Computed values

HCHO on acac-precovered Rh(111) (1.9 acac/nm²), 1.57 nm² cell, acac: acetylacetonate by rev-vdW-DF2 (remark: this method missed its lab check on clean surfaces; the clean surface's cell may differ in width) -> E_ads − E_ads(clean surface), positive if weaker 0.01 eV
Q³ α-cristobalite SiO₂(101) surface (4.9 SiOH nm⁻²), band of the umbrella of CH3 bonded to Si (3 modes per cell) at the reacting site after the step Hf-O-H* + SiMe3(NMe2) → Hf-O-SiMe3* + HNMe2 (earlier: HfCl4 binds at O-H and loses Cl as HCl, then H2O replaces the grafted group's Cl with OH, releasing HCl (three times)), 1.6 nm² cell by r²SCAN+rVV10 (remark: such values missed their lab check in r2SCAN+rVV10; the product may have lower forms) -> harmonic vibrational frequency (intensity-weighted average) 1264 cm^-1, harmonic frequency ω of the deuterated analog (D for H) 1006 cm^-1
baddeleyite (zirconia), Rh atom occupying a Zr lattice site, charge +1, spin 1, about C1 symmetry by r²SCAN on HSE06 geometries -> total spin population on the O atoms 0.92 electrons, total spin population on the Rh atoms 1.08 electrons, total spin population on the Zr atoms 0.00 electrons
amorphous In-Zn oxide (In:Zn = 1:1), In atom (with a share of the trapped electrons; neighbours O at 2.07, 2.12 and 2.35 Å; nearest metal Zn at 2.63 Å; 3.38 Å from the defect) at interstitial H (charge -1; as a hydroxyl; nearest metals Zn at 2.4 Å, Zn at 2.5 Å, Zn at 2.6 Å, Zn at 2.8 Å and In at 3.3 Å) by HSE06 ΔSCF on r²SCAN geometries (remark: not checked against measurements; a learned potential made the glass; it may ionize in a larger cell; metals trap two of the electrons, and in HSE06 such forms are almost never as stable as charge +1; without the cell's charged background, about 0.2 eV higher per unit of positive charge) -> In 3d core-level shift (CLS) from the mean In binding energy in the pristine film -1.12 eV